crystal & space group & case & functional & result \\
\hline
WMo3Te8 & Pm & -1% biaxial strain in the (001) plane & r2SCAN+rVV10 & electronic density of states near the Fermi level (within about 0.4 eV) 0.299 states/eV per atom \\
Mo3ReS8 & Pmm2 & - & optB88-vdW & electronic density of states near the Fermi level (within about 0.4 eV) 0.243 states/eV per atom \\
Hf$_{2}$TiN$_{3}$ & P-3m1, trigonal & - & LAK & electronic density of states near the Fermi level (within about 0.4 eV) 0.331 states/eV per atom \\
HfCo$_{6}$Ge$_{4}$Si$_{2}$ & P-6m2, hexagonal & biaxial ε$_{∥}$ = +2%, (11-20) plane & GGA-PBEsol & electronic density of states near the Fermi level (within about 0.4 eV) 0.726 states/eV per atom; E(ε) − E(0) 13.13 meV atom⁻¹; average in-plane stress (tensile positive) 8.286 GPa \\